Simulation summary

- Mo/o-Hf₀.₅Zr₀.₅O₂/Mo stack in short circuit ((001)-oriented Pca2_1 film, (111)-oriented metal), 8 cation planes thick, ordered alloy, bcc Mo strained to fit the film, abrupt single-domain model, polarization counted from cubic fluorite, planes counted from the interface that the polarization points away from: r2SCAN+rVV10 (remark: not checked against measurements; the electrode is strained by up to 6.3%; an electrode reconstructed) N(EF) in cation plane 7 0.0096 per eV per cation, N(EF) in cation plane 8 0.19 per eV per cation